First-principles data

Within TASK on r2SCAN+rVV10 geometries, a shorted capacitor of polar (Pca21) Hf0.5Zr0.5O2 (001) on Ti-ended TiN(111) and under Ir(111) (8 cation planes thick, ordered alloy, rock-salt TiN and fcc Ir strained to fit the film, abrupt single-domain model, polarization counted from cubic fluorite, polarized away from the top interface) (remark: the same calculation in HSE06 missed its lab check; the top electrode is strained by up to 6.9%; the film became distorted at an interface) is found to have an electron SBH at the interface on the tail side of the polarization vector of 2.46 eV, an EC − EF at the interface that the polarisation points towards of 0.64 eV, a Schottky barrier for holes ΦBp (P away from the contact) of 2.83 eV and a hole injection barrier at the electrode to which the polarization points of 4.64 eV. Within RPBE on r2SCAN+rVV10 geometries, a shorted capacitor of polar (Pca21) Hf0.5Zr0.5O2 (001) between Ta-ended TaN(111) electrodes (8 cation planes thick, ordered alloy, rock-salt TaN strained to fit the film, abrupt single-domain model, polarization counted from cubic fluorite, with 1 O added for each outermost cation at its top interface, polarized away from the top interface) (remark: the same calculation in HSE06 missed its lab check) is found to have an electron SBH at the interface on the tail side of the polarization vector of 0.74 eV, an EC − EF at the interface that the polarisation points towards of 1.62 eV, a Schottky barrier for holes ΦBp (P away from the contact) of 3.44 eV and a hole injection barrier at the electrode to which the polarization points of 2.56 eV.